DFT results

[PBE] Al2As3In2P (Amm2, no. 38): energy relative to the Fmm2 order = 3.112 meV/atom